{"formula": "B4N3P", "sg": "Cm", "case": "-1.5% biaxial strain in the (001) plane", "xc": "GGA-PBEsol", "E(ε) − E(0) [meV per atom]": 7.439, "average in-plane stress (tensile positive) [GPa]": -11.09}
{"formula": "MgZnSe2", "sg": "R3m", "case": "-3.6% biaxial strain in the (0001) plane", "xc": "r²SCAN", "E(ε) − E(0) [meV per atom]": 22.79, "average in-plane stress (tensile positive) [GPa]": -4.300}